DFT results

| formula | space group | case | method | remark | result |
|---|---|---|---|---|---|
| clean Ru(0001) surface | - | N atom (in C2H6N; bonded to 2 C, and to 2 Ru of the surface) of the adsorbed product of the step SiMe3* → SiMe2* + Me* (earlier: SiMe3(NMe2) dissociates at its bond to NMe2), coverage 0.99 per nm² | r²SCAN on r²SCAN+rVV10 geometries | the product may have lower forms | Bader charge of N (ground state) -1.09 e; Bader charge of N (with the core hole, counting its charge) -1.13 e; adsorbate's gain of Bader electrons with the core hole (which overstates the charge transfer) 0.72 |
| β-silicon nitride | - | Bi-on-Si substitution, charge +1, atom: N with 2 Si at 1.72 Å and 1 Bi at 2.02 Å, 2.0 Å from the defect | r²SCAN | - | Bader charge of N (ground state) -1.90 e; change in the Bader charge of N (from the perfect crystal) 0.41 e |
| α-quartz SiO2(0001) with a geminal silanol surface concentration of 9.7 × 10¹⁴ cm⁻² | - | N atom (in a molecule with no bond to the surface; bonded to 2 H and 2 C; donating 2 H bonds to O) of intact adsorbed HNMe2, coverage 0.70 per nm² | r²SCAN on r²SCAN+rVV10 geometries | - | Bader charge of N (ground state) -1.22 e; Bader charge of N (with the core hole, counting its charge) -1.21 e; adsorbate's gain of Bader electrons with the core hole (which overstates the charge transfer) 0.15 |
| hexagonal gallium nitride | - | Au-on-Ga substitution, charge -2, atom: N with 3 Ga at 1.87 Å and 1 Au at 2.31 Å, 2.3 Å from the defect | r²SCAN | - | Bader charge of N (ground state) -1.54 e; change in the Bader charge of N (from the perfect crystal) 0.07 e |
| wurtzite AlN | P63mc | Ge on Al's site next to interstitial H, charge 0, atom: N with 3 Al at 1.87 to 1.95 Å and 1 Ge at 1.90 Å, 1.9 Å from the defect | r²SCAN | - | Bader charge of N (ground state) -2.15 e; change in the Bader charge of N (from the perfect crystal) 0.26 e |
| clean TiN(100) surface | - | N atom (bonded to 2 C, and to Ti of the surface) of intact adsorbed imidazole, coverage 0.86 per nm² | r²SCAN on r²SCAN+rVV10 geometries | - | Bader charge of N (ground state) -1.32 e |